DFT results

tetragonal FeTh2N4 [I4/mmm] / PBEsol (remark: the magnetic order is undecided) / magnetic moment per atom 0.3 μ_B/atom
Fe3CrO8 [Cmmm] / r2SCAN (remark: the magnetic order is undecided) / magnetic moment per atom 0.2 μ_B/atom